[r²SCAN] regular Si-Si bond with added O near the interface of SiO2 on Si0.5Ge0.5(001) strained to Si, 1.6 Å into the Si0.5Ge0.5 from interface 1 (remark: one site in one model; not checked against measurements): defect passivation energy with a reservoir of O2 molecules and a mid-gap Fermi level in Si0.5Ge0.5 (negative for an exothermic reaction) = -4.52 eV, passivation reaction energy (negative if exothermic) from H2O, releasing H2 (Fermi level at mid-gap of Si0.5Ge0.5) = -2.03 eV